Formula; Space group; Functional; Result
ordered MgSe0.5S0.5; R-3m, no. 166; r2SCAN; lattice thermal conductivity along the most conductive direction at 300 K (BTE, r2SCAN) 5.40 W/(m·K)
InMoO4; Cmmm, no. 65; r²SCAN+U; "r2SCAN+U BTE phonon MFP at 50% thermal conductivity accumulation at 300 K 20.4 nm; relative weight of four-phonon processes in the scattering of heat-conducting phonons at 300 K (r2SCAN+U Boltzmann transport) 9.1 %"